At the RPBE//rev-vdW-DF2 level, the reaction PF3* → PF2* + F* on Al-terminated RuAl(100) (remark: not checked against measurements; an adsorbate has partly split) shows a reaction energy (each species adsorbed separately) of -0.63 eV.

According to r2SCAN+rVV10//rev-vdW-DF2, N2H4* → NH2NH* + H* on acac-precovered Ru(0001) (1.9 acac/nm²) (1.59 nm² cell, acac: acetylacetonate) (remark: not checked against measurements) has a reaction energy (each species adsorbed separately) of 0.08 eV.

According to rev-vdW-DF2, the decomposition of surface-bound CH3N(CH2)CH2O to surface-bound CH3N(CH2)CH2 and oxygen adatom on Cu(111) (remark: not checked against measurements) has a reaction energy (each species adsorbed separately) of 0.57 eV.

At the RPBE//rev-vdW-DF2 level, the reaction Al(N(CH3)2)(Me-amd)* → Al(N(CH3)2)* + Me-amd* on Al/Ni-terminated NiAl(110) (Me-amd: N,N'-dimethylacetamidinate) (remark: this method puts whole depositions too far uphill) shows a reaction energy (each species adsorbed separately) of 0.80 eV.

According to optB88-vdW//r2SCAN+rVV10, the reaction O-[C3H9Si]* + MoO2Cl2 → O-MoOCl2(O[C3H9Si])* at a full inhibitor layer of (dimethylamino)trimethylsilane (bound by SiMe3(NMe2) + H* → SiC3H9* + C2H7N; 2.5 per nm²) on amorphous HfO2 surface bearing 6.7 OH groups per nm² (1.19 nm² of surface per supercell) (remark: not checked against measurements; one patch of a glass that a learned potential made) has a reaction energy (from the separated reactants to the adsorbed products) of -1.02 eV.

According to optB88-vdW//rev-vdW-DF2, the surface reaction RhF2(ads) + H(ads) → RhF(ads) + HF(ads) on Rh(111) (remark: this method puts whole depositions too far uphill) has a reaction energy (each species adsorbed separately) of 0.48 eV.

At the RPBE//r2SCAN+rVV10 level, the etch step (*Si)(*SiH)2SiF + F2(g) → (*Si)(*SiH)SiF2 + *SiHF (F2 breaking the Si-Si chain bond) on Si(110) with a single hydrogen atom chemisorbed on each first-layer silicon atom (simulation box with 1.25 nm² in-plane area) (remark: not checked against measurements; the molecule's second half may instead land elsewhere or escape) shows a reaction energy (from the separated reactants to the product) of -5.89 eV.

According to r2SCAN+rVV10, the reaction O-[C3H9Si]* + Mo(NtBu)2(NMe2)2 → O-Mo(NtBu)2(NMe2)* + [C3H9Si]NMe2 (Mo(NtBu)2(NMe2)2 = bis(tert-butylimido)bis(dimethylamido)molybdenum) at a full inhibitor layer of (dimethylamino)trimethylsilane (bound by SiMe3(NMe2) + H* → SiC3H9* + C2H7N; 2.8 per nm²), less one molecule per cell, on amorphous SiO2 surface bearing 4.1 OH groups per nm² (1.45 nm² of surface per supercell) (remark: not checked against measurements; one patch of a glass that a learned potential made; the slab has a lower form) has a reaction energy (from the separated reactants to the adsorbed products) of 0.82 eV and a reaction energy (from the separated reactants to the separated products) of 0.37 eV.

According to RPBE//rev-vdW-DF2, the surface reaction MoO2Br2(ads) + H(ads) → MoO2Br(ads) + HBr(ads) on Mo(321) (remark: this method puts whole depositions too far uphill) has a reaction energy (each species adsorbed separately) of 2.09 eV.

At the RPBE//r2SCAN+rVV10 level, the reaction Hacac → C5H7O2* + H* (by C-H scission, with further changes of bonds; Hacac = acetylacetone (enol)) on pristine C54-TiSi2(001) (1.57 nm² of surface per supercell) (remark: not checked against measurements; other bonds change too; the slab has a lower form) shows a reaction energy (from the separated reactants to the adsorbed products) of 0.58 eV.

According to r2SCAN+rVV10, the reaction HfCp(NMe2)3 → C11H22HfN3* + H* (by C-H scission; HfCp(NMe2)3 = (cyclopentadienyl)tris(dimethylamido)hafnium) at a full inhibitor layer of iodoethane (bound by EtI → C2H4* + I* + ½ H2; 2.7 per nm²), less one molecule per cell, on bare W(110) (1.48 nm² cell) (remark: not checked against measurements; the inhibitors move aside, over an unknown barrier; the reference layer relaxed to a lower form) has a reaction energy (from the separated reactants to the adsorbed products) of -2.02 eV.

According to r2SCAN+rVV10, the reaction OH* + MeSO3H → O3SMe* + H2O (surface group's replacement) on hydroxylated MgO(111), with 13.1 bridging OH per nm² (0.91 nm² cell) (remark: not checked against measurements) has a reaction energy (from the separated reactants to the separated products) of -1.16 eV, a reaction energy (from the separated reactants to the adsorbed products, before desorption) of -1.73 eV and a desorption energy of the gaseous product of 0.57 eV.